First-principles data

SrLaO in C2/m, no. 12 by r2SCAN+rVV10 → volumetric mass density 3.59 g/cc, energy relative to competing phases 55 meV atom⁻¹, atomisation energy per atom 5.04 eV per atom, N(E$_{F}$) 0.44 per eV per atom
Ti2Nb3O7(PO4)3 in P2/c by DFT-r2SCAN → volumetric mass density 4.12 g/cc, energy relative to competing phases 36 meV atom⁻¹, atomisation energy per atom 6.24 eV per atom
HgGa$_{2}$Se$_{2}$ in R$\bar{3}$m, no. 166 by vdW-DF3-opt2 → volumetric mass density 6.11 g/cc, energy relative to competing phases 29 meV atom⁻¹
MgSnN2 in P41212 by DFT-r2SCAN → volumetric mass density 4.90 g/cc, energy relative to competing phases 38 meV atom⁻¹, atomisation energy per atom 4.09 eV per atom
Ta$_{2}$GaN in P6$_{3}$/mmc, no. 194 by DFT-r2SCAN → volumetric mass density 13.60 g/cc, energy relative to competing phases 131 meV atom⁻¹, atomisation energy per atom 6.56 eV per atom, N(E$_{F}$) 0.30 per eV per atom
CoNi$_{3}$Ga$_{4}$ in Im$\bar{3}$m, no. 229 by DFT-r2SCAN → volumetric mass density 8.94 g/cc, energy relative to competing phases 45 meV atom⁻¹, atomisation energy per atom 4.08 eV per atom, N(E$_{F}$) 0.38 per eV per atom
Cs$_{9}$PTe$_{3}$ in Pm$\bar{3}$m, no. 221 by r2SCAN+rVV10 → volumetric mass density 4.00 g/cc, energy relative to competing phases 9 meV atom⁻¹, atomisation energy per atom 2.36 eV per atom
RbZr$_{2}$Ti$_{4}$Si$_{10}$AsTe in Imm2, no. 44 by DFT-r2SCAN → volumetric mass density 4.75 g/cc, energy relative to competing phases 44 meV atom⁻¹, atomisation energy per atom 5.02 eV per atom, N(E$_{F}$) 0.26 per eV per atom
KMo$_{4}$C$_{14}$S$_{8}$ in P3, no. 143 by r2SCAN+rVV10 → volumetric mass density 3.32 g/cc, energy relative to competing phases 34 meV atom⁻¹, atomisation energy per atom 6.30 eV per atom, N(E$_{F}$) 0.13 per eV per atom
Sc$_{3}$CoSi$_{2}$ in Pnma, no. 62 by DFT-r2SCAN → volumetric mass density 3.90 g/cc, energy relative to competing phases 62 meV atom⁻¹, atomisation energy per atom 5.06 eV per atom, N(E$_{F}$) 0.48 per eV per atom
Rh$_{2}$SnAs in P2$_{1}$, no. 4 by r2SCAN+rVV10 → volumetric mass density 9.84 g/cc, energy relative to competing phases 235 meV atom⁻¹, atomisation energy per atom 4.91 eV per atom, N(E$_{F}$) 0.34 per eV per atom
Hf3Nb2Sb3 in P4/nmm by DFT-r2SCAN → volumetric mass density 10.56 g/cc, energy relative to competing phases 45 meV atom⁻¹, atomisation energy per atom 5.42 eV per atom, N(E$_{F}$) 0.35 per eV per atom
ZnW$_{2}$N$_{4}$ in Pmn2$_{1}$, no. 31 by DFT-r2SCAN → volumetric mass density 10.49 g/cc, atomisation energy per atom 5.46 eV per atom, N(E$_{F}$) 0.431 per eV per atom
CsKAl2Si2 in P4mm by DFT-r2SCAN → volumetric mass density 2.76 g/cc, energy relative to competing phases 8 meV atom⁻¹, atomisation energy per atom 3.14 eV per atom, N(E$_{F}$) 0.16 per eV per atom
Be$_{4}$ThN$_{4}$ in Cmmm, no. 65 by DFT-r2SCAN → volumetric mass density 6.22 g/cc, atomisation energy per atom 5.79 eV per atom
CeZr$_{2}$N$_{4}$ in Pnma, no. 62 by DFT-r2SCAN → volumetric mass density 6.91 g/cc, energy relative to competing phases 36 meV atom⁻¹, atomisation energy per atom 6.65 eV per atom
Co$_{8}$Al$_{12}$Ge$_{3}$Si in R$\bar{3}$m, no. 166 by DFT-r2SCAN → volumetric mass density 5.60 g/cc, energy relative to competing phases 83 meV atom⁻¹, atomisation energy per atom 4.37 eV per atom, N(E$_{F}$) 0.26 per eV per atom
pyrite-type platinum pernitride by DFT-r2SCAN → volumetric mass density 13.23 g/cc, energy relative to competing phases 359 meV atom⁻¹, atomisation energy per atom 4.74 eV per atom
zinc oxide (ZnO) in F$\bar{4}$3m, no. 216 by r2SCAN+rVV10 → volumetric mass density 5.78 g/cc, energy relative to competing phases 9 meV atom⁻¹, atomisation energy per atom 3.92 eV per atom; vs measured: ZnO (P63mc): density = 5.6 g/cm³ (pigment), cohesive energy = 3.78 eV per atom (printed per chemical bond, four bonds per atom pair)
Zr$_{2}$N$_{2}$Po in P2$_{1}$/c, no. 14 by DFT-r2SCAN → volumetric mass density 7.29 g/cc, atomisation energy per atom 6.17 eV per atom
Cs$_{2}$Ca$_{6}$Au$_{2}$PbSb$_{3}$ in P4mm, no. 99 by r2SCAN+rVV10 → volumetric mass density 5.34 g/cc, energy relative to competing phases 97 meV atom⁻¹, atomisation energy per atom 3.29 eV per atom, N(E$_{F}$) 0.25 per eV per atom
Ba$_{2}$CaCu$_{2}$Si$_{2}$ in R$\bar{3}$m, no. 166 by rev-vdW-DF2 → volumetric mass density 4.20 g/cc, energy relative to competing phases 26 meV atom⁻¹, N(E$_{F}$) 0.64 per eV per atom
Sr2MgOsSi2 in P4/nmm by DFT-r2SCAN → volumetric mass density 5.15 g/cc, energy relative to competing phases 39 meV atom⁻¹, atomisation energy per atom 4.24 eV per atom, N(E$_{F}$) 0.18 per eV per atom
Ca$_{4}$Ge$_{3}$Si(BO$_{3}$)$_{8}$ in P$\bar{1}$, no. 2 by DFT-r2SCAN → volumetric mass density 3.69 g/cc, energy relative to competing phases 24 meV atom⁻¹, atomisation energy per atom 6.23 eV per atom